When TiMo3S2Te6 (space group P3m1) is calculated with rSCAN, the density of electronic states g(E) within roughly 0.4 eV on either side of the Fermi level is 0.268 states/eV per atom.